| compound | method | remark | dissociation energy at 0 K [eV] |
|---|---|---|---|
| gas-phase dissociation HfCl4(NHMe2)⁻ → HfCl4⁻ + HNMe2 | ωB97M-V//ωB97X-D3(BJ) | not checked against measurements | 0.75 |
| HCO + F⁺ dissociation channel of isolated HCOF⁺ | ωB97M-V//ωB97X-D3(BJ) | not checked against measurements | 10.39 |